First-principles data

bare amorphous InGaZnO4, surface O atom (bonded to Ga, and to C of the adsorbate; 0.1 Å above the adsorbate-free surface's top heavy atom) beside intact adsorbed hexafluorobutadiene, coverage 0.86 per nm² by r²SCAN on r²SCAN+rVV10 geometries (remark: one small patch, and a learned potential made the glass; a bond of the surface opens) -> atoms-in-molecules (AIM) charge on O in the ground state -1.23 e, final-state partial charge on O from Bader analysis, including the charge of the core hole -0.69 e
Ru(0001) surface with a 1/4 ML p(2×2) oxygen adlayer in hcp hollow sites, O atom (in ClMoO2; bonded to Mo, and to Ru of the surface; one of 2 alike) of reacted MoO2Cl2 (split into ClMoO2 (on O and Ru) and Cl (on Ru)), coverage 0.99 per nm² by r²SCAN on r²SCAN+rVV10 geometries (remark: other products may be lower) -> atoms-in-molecules (AIM) charge on O in the ground state -0.90 e, final-state partial charge on O from Bader analysis, including the charge of the core hole -0.65 e, screening electrons gained by the adsorbate with the core hole (Bader count, which overstates charge transfer) 0.81, CLS_max − CLS_min for O 1s over like atoms (initial state) 0.31 eV
excess oxygen atom in a-Ta4N5, in one cell, at the most stable site, with nearby atoms Ta 2.09, Ta 2.10, Ta 2.19 Å away by DFT-r2SCAN (remark: a learned potential made the glass) -> q_Bader(O) -1.26 e, approximate volume change per added O atom -0.1 Å3, max. displacement u_max of the host atoms (reached by N) 0.27 angstrom
a-Al2O3 functionalized with OH at 7.2 groups/nm², O atom (bonded to C, and to Al of the surface) of intact adsorbed acetone, coverage 0.90 per nm² by r²SCAN on r²SCAN+rVV10 geometries (remark: one small patch, and a learned potential made the glass; the surface is metastable, as it has a lower form) -> atoms-in-molecules (AIM) charge on O in the ground state -1.27 e
bare monoclinic ZrO2(-111), O atom (bonded to C, and to Zr of the surface; accepting an H bond from O) of intact adsorbed acetylacetone (enol), coverage 0.75 per nm² by r²SCAN on r²SCAN+rVV10 geometries (remark: at best metastable, as a reacted form is lower) -> atoms-in-molecules (AIM) charge on O in the ground state -1.27 e, final-state partial charge on O from Bader analysis, including the charge of the core hole -0.75 e, screening electrons gained by the adsorbate with the core hole (Bader count, which overstates charge transfer) 0.26
quartz (silica) (#154), complex of a F-for-O substitution and a C-for-Si substitution (F_{O}–C_{Si}), charge +1, atom: O with 1 C at 1.28 Å and 1 Si at 1.71 Å, 1.3 Å from the defect by DFT-r2SCAN -> QTAIM atomic charge of O in the ground state -1.35 e, change in O Bader charge relative to the perfect crystal 0.27 e
copper (#225), interstitial O (O_{i}), 108-site supercell by DFT-r2SCAN -> O Bader charge -1.14 e, shortest O-Cu interatomic distance 1.97 angstrom, coordination number of O 6, defect relaxation volume 11.6 Å3, isotropic elastic dipole P_iso 11.8 eV
Si2N2O (Cmc21), B on Si's site next to O on N's site, charge 0 by DFT-r2SCAN -> O Bader charge (one atom, 3.6 Å from the defect center) -1.64 e